RPBE//rev-vdW-DF2 run on reaction Co(Me-amd)2* → Co(Me-amd)* + Me-amd* on Si-terminated CoSi2(111) precovered with 8.1 H per nm², 1.49 nm² cell, Me-amd: N,N'-dimethylacetamidinate (remark: it may split as it lands; the layer has a lower arrangement that the search missed; the saddle has no imaginary mode on a rigid slab) finished: forward barrier E_a,fwd, referenced to the adsorbed reactant = 0.57 eV
optB88-vdW//rev-vdW-DF2 run on NH3(a) → NH2(a) + H(a) on Ir(211) precovered with 1.6 hexafluoroacetylacetonato ligands/nm², 1.82 nm² cell, hfac: hexafluoroacetylacetonate (remark: the same calculation in rev-vdW-DF2 missed its lab check on clean surfaces' barriers) finished: forward barrier E_a,fwd, referenced to the adsorbed reactant = 1.21 eV, reverse activation energy relative to the separately adsorbed products = 1.45 eV